r2SCAN + spin-orbit coupling + Boltzmann transport with a constant mean free path predicts that Rb2Au3 (space group Immm) (r2SCAN-relaxed structure, a < b < c) (remark: the same calculation in r2SCAN missed its lab check; so anisotropic that a polycrystal's value can lie far from the mean) has an apparent carrier density from the size of the mean Hall coefficient at 295 K of 1.75 ×10²² cm⁻³ and a Hall mobility at 295 K per nm of mean free path of 1.16 cm²/(V s).

r2SCAN + spin-orbit coupling + Boltzmann transport with a constant mean free path gives IrGe (space group Pnma) (r2SCAN-relaxed structure, b < a < c) (remark: the same calculation in r2SCAN missed its lab check; so anisotropic that a polycrystal's value can lie far from the mean) an apparent carrier density from the size of the mean Hall coefficient at 295 K of 3.25 ×10²² cm⁻³ and a Hall mobility at 295 K per nm of mean free path of 1.62 cm²/(V s).